Task: estimate the HSE06 result for a Cd_Si center in silicon-I (q = -1, S = 1/2, approximate Cs symmetry) (remark: sensitive to the k-mesh).
Answer: net unpaired spin on all cadmium atoms combined 0.12 electrons and net unpaired spin on all silicon atoms combined 0.88 electrons